Q: What does r2SCAN+rVV10 give for Cs₂LiScCl₆ (space group P-3m1, No. 164)?
A: The calculated density is 3.22 g/cm³, the energy relative to competing phases is 6 meV atom⁻¹ and the E_coh is 3.99 eV/atom.